We ran r2SCAN+rVV10 on an isolated Ru adatom on monolayer WS2 under 1.5% biaxial tensile strain and found that its nearest S neighbor distance at the minimum-energy binding site is 2.27 Å, its z_ad − z_top(clean) at the lowest-energy site is 1.20 Å, its Bader charge q in the most favorable site is 0.38 e and its abs(m_s) of the adatom from Hirshfeld partitioning, lowest-energy adsorption site is 1.42 μB. We ran r2SCAN+rVV10 on a single Zn atom adsorbed on monolayer 1T-ZrS2 (remark: may depend on the cell and k-mesh) and found that its nearest S neighbor distance in the transition-state geometry of the most favorable hop is 2.38 Å, its saddle-point height over the outermost atom of the clean surface, lowest-energy hopping path is 1.52 Å, its Bader charge at the transition state for the most favourable hop is 0.61 e and its abs(m_s) of the adatom from Hirshfeld partitioning, saddle point of the lowest-barrier hop is 0.64 μB.